{"compound": "SnS-type monolayer Pb2SSe with Pb and S in the upper half and Pb and Se in the lower half", "system": "lowest form kept from a search in a 2×2 cell, on the polar form's lattice, space group Cmm2", "method": "r2SCAN+rVV10", "remark": "not checked against measurements; only roughly relaxed, and may have returned to the polar or another known form", "total energy minus that of the polar form [meV per 4-atom cell]": 3.00, "absolute value of the vacuum-level step across it [V]": 0.09, "thickness t between the top and bottom planes of atoms [Å]": 2.84}
{"compound": "single layer SnGeSe2 of SnS type (upper: Ge and Se, lower: Sn and Se)", "system": "with the ferroelectric distortion removed, ferroelectric-phase lattice kept", "method": "DFT (LDA)", "remark": "not checked against measurements", "total energy minus that of the polar form [meV per 4-atom cell]": 47.18}
{"compound": "SiGeSeTe in SnS-type monolayer form, Si and Te up, Ge and Se down", "system": "nonpolar reference, fully relaxed", "method": "DFT (LDA)", "remark": "not checked against measurements; the gap closes, so it's sensitive to the k-mesh", "total energy minus that of the polar form [meV per 4-atom cell]": 20.61}
{"compound": "SnS-type monolayer Si2SeTe with Si and Se in the upper half and Si and Te in the lower half", "system": "with the ferroelectric distortion removed, ferroelectric-phase lattice kept", "method": "HSE06 on r2SCAN+rVV10 geometries", "remark": "not checked against measurements", "total energy minus that of the polar form [meV per 4-atom cell]": 449.50}
{"compound": "PbSnSSe in SnS-type monolayer form, Sn and S up, Pb and Se down", "system": "zigzag-polarized form, at the polar phase's lattice", "method": "DFT (LDA)", "remark": "not checked against measurements", "total energy minus that of the polar form [meV per 4-atom cell]": 15.54}
{"compound": "PbSnSeTe in SnS-type monolayer form, Sn and Te up, Pb and Se down", "system": "with the ferroelectric distortion removed, ferroelectric-phase lattice kept", "method": "HSE06 on r2SCAN+rVV10 geometries", "remark": "not checked against measurements", "total energy minus that of the polar form [meV per 4-atom cell]": 3.50}
{"compound": "two-dimensional GeS monolayer with the SnS-type lattice", "system": "at +4% biaxial strain, in a form that is relaxed from a start with the two planes slid opposite ways, and the metals close together between the chalcogens, on the polar form's lattice", "method": "DFT (LDA)", "remark": "not checked against measurements", "total energy minus that of the polar form [meV per 4-atom cell]": 91.02}
{"compound": "an SnS-type monolayer of Pb2SeTe (Pb and Se above, Pb and Te below)", "system": "in a form with the polar displacement along the diagonal, on its own relaxed lattice", "method": "DFT (r2SCAN)", "remark": "not checked against measurements", "total energy minus that of the polar form [meV per 4-atom cell]": 3.93}
{"compound": "SnSiSSe in SnS-type monolayer form, Si and Se up, Sn and S down", "system": "nonpolar reference, fully relaxed", "method": "DFT (r2SCAN)", "remark": "not checked against measurements; the gap closes away from the polar form, so it's sensitive to the k-mesh", "total energy minus that of the polar form [meV per 4-atom cell]": 216.92}
{"compound": "single layer SiGeS2 of SnS type (upper: Si and S, lower: Ge and S)", "system": "zigzag-polarized form, at the polar phase's lattice", "method": "DFT (r2SCAN)", "remark": "not checked against measurements; the gap closes away from the polar form, so it's sensitive to the k-mesh", "total energy minus that of the polar form [meV per 4-atom cell]": 1284.99}
{"compound": "single layer SiGeSe2 of SnS type (upper: Si and Se, lower: Ge and Se)", "system": "zigzag-polarized form, at the polar phase's lattice", "method": "r2SCAN+rVV10", "remark": "not checked against measurements; the gap closes away from the polar form, so it's sensitive to the k-mesh", "total energy minus that of the polar form [meV per 4-atom cell]": 872.02}